Crystal	Space group	System	Functional	Remark	Result
4H-SiC	P63mc	As on Si's site next to Cl on C's site, 4H polytype, charge +2, on the Si site with 4 C at 1.89 to 1.90 Å and the C site with 4 Si at 1.89 Å, atom: Cl with 3 Si at 2.23 to 2.28 Å and 1 As at 2.76 Å, part of the defect	PBEsol ΔSCF on r2SCAN geometries	such values missed their lab check, which had only other elements	Cl 2p core-level binding energy shift relative to substitutional Cl on the C site in charge state +3 -0.84 eV
monoclinic zirconium dioxide	P21/c	pair made of a Ca dopant on a Zr site and a Cl dopant on an O site, charge -1, on the O site with 3 Zr at 2.05 to 2.16 Å, atom: Cl with 4 Zr at 2.43 to 3.25 Å, 9 O at 2.62 to 3.03 Å and 1 Ca at 2.66 Å, part of the defect	r2SCAN ΔSCF	such values missed their lab check, which had only other elements	Cl 2p core-level binding energy shift relative to substitutional Cl on the O site in charge state +1 -0.59 eV; Cl 2p BE shift due to initial-state effects, relative to the Cl-on-O defect at q = +1 -0.65 eV; final-state relaxation contribution to the Cl 2p BE shift (reference: Cl on the O sublattice at charge +1) 0.06 eV
zinc blende ZnS	F-43m	pair made of an Ag dopant on a Zn site and a Cl dopant on a S site, charge 0, atom: Cl with 3 Zn at 2.47 Å and 1 Ag at 2.83 Å, part of the defect	HSE06 ΔSCF on r2SCAN geometries	such values missed their lab check, which had only other elements	Cl 2p core-level binding energy shift relative to substitutional Cl on the S site in charge state +1 -0.58 eV